Computed values

A W(Hf)-N(O) pair in ordered Hf0.5Zr0.5O2 (Pc) (polar orthorhombic phase, Hf and Zr in alternate (001) planes, charge 0, spin 1/2, on the O site with 2 Hf and 1 Zr at a mean 2.11 Å, about C1 symmetry, nucleus: W with 1 N at 1.77 Å and 5 O at 1.99 to 2.30 Å, part of the defect and with the most spin) was studied in HSE06 (remark: transition-metal guests' couplings missed their lab check; much of the isotropic part may be the PAW potential's error; the PAW potential made test molecules' isotropic parts too large; the orbital term is left out, and may be large; the isotropic part lacks core polarization; in a test radical the isotropic part was over 25% off the all-electron value), where its principal ¹⁸³W hyperfine coupling constant (smallest in magnitude) equals -151 MHz, its ¹⁸³W hyperfine tensor principal value of intermediate magnitude equals -154 MHz and its largest-magnitude principal value of the ¹⁸³W hyperfine tensor equals -259 MHz.